| Compound | Theory | Result |
|---|---|---|
| P-6m2 ZrTe(10-10) on Fm-3m NaCl(100), fit 2 | r²SCAN+rVV10 | shortest nearest-neighbour distance across the interface 3.22 Å; interface dipole Δ 0.268 eV |
| film of Fm-3m Pt(111) on Fm-3m HfO2(111) | r²SCAN+rVV10 | shortest nearest-neighbour distance across the interface 2.17 Å; interface dipole Δ 0.516 eV |
| film of P4/mbm Ta3B2(100) on P42/mnm TiO2(110) | r²SCAN+rVV10 | shortest nearest-neighbour distance across the interface 1.46 Å; interface dipole Δ -0.980 eV |
| I4/m Hf5Te4(110) on P-3m1 SrZn2P2(0001) | r²SCAN+rVV10 | shortest nearest-neighbour distance across the interface 2.70 Å; interface dipole Δ -0.505 eV |
| film of P42/mnm RuO2(100) on C2/m BaBiO3(111) | r²SCAN+rVV10 | shortest nearest-neighbour distance across the interface 1.90 Å; interface dipole Δ 1.00 eV |
| film of Pm-3m TaIr3(110) on F-43m ZnS(110) | r²SCAN+rVV10 | shortest nearest-neighbour distance across the interface 2.25 Å; interface dipole Δ -0.141 eV |
| film of P63/mmc C(0001) on Pnma TlF3(010) | r²SCAN+rVV10 | shortest nearest-neighbour distance across the interface 2.81 Å; interface dipole Δ -2.99 eV |
| film of Pbcn W2C(010) on P-3m1 Mg3Sb2(0001) | r²SCAN+rVV10 | shortest nearest-neighbour distance across the interface 2.14 Å |
| I4/mcm Cr5B3(101) on I-42d ZnSiAs2(100), fit 2 | r²SCAN+rVV10 | shortest nearest-neighbour distance across the interface 2.14 Å; interface dipole Δ -0.276 eV |
| film of Fm-3m Co2FeAl(110) on P63/m Si3N4(10-10) | r²SCAN+rVV10 | shortest nearest-neighbour distance across the interface 2.01 Å; interface dipole Δ -0.624 eV |
| film of P63/mmc PtSb(10-10) on P-3m1 MgO2H2(0001) | r²SCAN+rVV10 | shortest nearest-neighbour distance across the interface 2.72 Å; interface dipole Δ 0.706 eV |
| film of P42/mnm IrO2(110) on P-3m1 MgI2(0001) | r²SCAN+rVV10 | shortest nearest-neighbour distance across the interface 2.79 Å; interface dipole Δ 1.05 eV |